Simulation summary

At the DFT (r2SCAN) level, an O atom (bonded to 4 In; to 3 In without the defect; 3.56 Å from the defect) at an O vacancy (charge +2; the missing O was bonded to 3 In and 1 Zn; nearest metals Zn at 2.1 Å, In at 2.4 Å, In at 2.7 Å, In at 2.8 Å and Ga at 3.2 Å) in a-InGaZnO (In:Ga:Zn = 4:1:1) (remark: such values missed their lab check; a learned potential made the glass; includes a lasting rearrangement of the glass) shows a ¹⁷O NMR quadrupolar coupling parameter C_Q of -1.40 MHz and a quadrupolar asymmetry of 0.89.
At the HSE06 on r2SCAN geometries level, an O atom (bonded to 2 In and 1 Ga; 3.16 Å from the defect) at interstitial H (charge +1; as a hydroxyl; nearest metals Zn at 2.4 Å, In at 2.5 Å, Zn at 2.6 Å, Ga at 3.3 Å and Ga at 3.7 Å) in low-density non-crystalline InGaZnO4 (mass density 4.75 g/cm³) (remark: such values missed their lab check; a learned potential made the glass) shows a ¹⁷O NMR quadrupolar coupling parameter C_Q of 5.16 MHz.
According to DFT (r2SCAN), an O atom (bonded to 1 Ga and 2 Zn; 3.42 Å from the defect) at an O vacancy (charge +2; the missing O was bonded to 3 In and 1 Zn; nearest metals In at 2.4 Å, In at 2.5 Å, Zn at 2.7 Å, In at 2.9 Å and Zn at 3.1 Å) in amorphous In-Ga-Zn oxide (In:Ga:Zn = 5:1:6) (remark: such values missed their lab check; a learned potential made the glass) has a ¹⁷O NMR quadrupolar coupling parameter C_Q of 3.68 MHz and a quadrupolar asymmetry of 0.49.
At the DFT (r2SCAN) level, an O atom (bonded to 4 In; 3.02 Å from the defect) at an O vacancy (charge 0; the missing O was bonded to 3 In; nearest metals In at 1.7 Å, In at 2.0 Å, In at 2.1 Å, In at 3.7 Å and In at 3.7 Å) in In-Ga-O in the amorphous phase (In:Ga at. ratio 3:1) (remark: such values missed their lab check; a learned potential made the glass; the structure isn't a minimum in HSE06; it may ionize in a larger cell; the sign means little, as η is near 1) shows a ¹⁷O NMR quadrupolar coupling parameter C_Q of 2.08 MHz and a quadrupolar asymmetry of 0.94.
According to LAK on r2SCAN geometries, an O atom (bonded to 4 Zn; 3.38 Å from the defect) at an O vacancy holding two H (charge +2; as one H on metal and a hydroxyl; the missing O was bonded to 2 In and 2 Zn; nearest metals Zn at 1.8 Å, In at 2.1 Å, In at 2.4 Å, Zn at 3.0 Å and Ga at 3.4 Å) in amorphous In-Ga-Zn oxide (In:Ga:Zn = 1:1:2) (remark: such values missed their lab check; a learned potential made the glass) has a ¹⁷O NMR quadrupolar coupling parameter C_Q of 1.91 MHz.
At the r2SCAN with semicore states level, an O atom (bonded to 3 Ga at 1.83 to 2.14 Å) in In-Ga-O in the amorphous phase (In:Ga at. ratio 1:5) (no defects, quench #2) (remark: such values missed their lab check; a learned potential made the glass) shows a ¹⁷O NMR quadrupolar coupling parameter C_Q of 4.86 MHz.
According to DFT (r2SCAN), an O atom (bonded to 1 In, 1 Ga and 1 Zn; 3.27 Å from the defect) at interstitial H (charge -1; as a hydroxyl; nearest metals Zn at 2.5 Å, In at 2.7 Å, Zn at 2.7 Å, In at 3.0 Å and Ga at 3.1 Å) in amorphous In-Ga-Zn oxide (In:Ga:Zn = 2:2:1) (remark: such values missed their lab check; a learned potential made the glass; metals trap two of the electrons, and in HSE06 such forms are almost never as stable as charge +1) has a ¹⁷O NMR quadrupolar coupling parameter C_Q of 3.01 MHz and a quadrupolar asymmetry of 0.47.
At the LAK on r2SCAN geometries level, an O atom (bonded to 2 Ga and 1 Zn; 3.15 Å from the defect) at an O vacancy holding one H (charge +1; as H on metal; the missing O was bonded to 3 Ga; nearest metals Ga at 1.7 Å, Ga at 2.0 Å, Ga at 2.2 Å, Ga at 3.5 Å and Ga at 3.5 Å) in a-InGaZnO (In:Ga:Zn = 1:3:2) (remark: such values missed their lab check; a learned potential made the glass) shows a ¹⁷O NMR quadrupolar coupling parameter C_Q of 5.10 MHz.